Calculated properties

Crystal  Space group  Case  Theory  Quadrupole coupling eQVzz/h of ²⁷Al [MHz]  Net spin on the atom (in its Voronoi cell) [electrons]
alpha-Al2O3  R-3c  Ni on Al's site, charge -1, spin 1, about C3 symmetry, nucleus: Al with 6 O at 1.89 to 1.94 Å, 2.62 Å from the atom with the most spin  PBEsol on HSE06 geometries  1.31  -0.002
wurtzite AlN  P63mc  C on N's site next to Hf on Al's site, charge +1, spin 1/2, about C3v symmetry, nucleus: Al with 4 N at 1.89 to 1.90 Å, 2.87 Å from the atom with the most spin  PBEsol on HSE06 geometries  1.83  0.000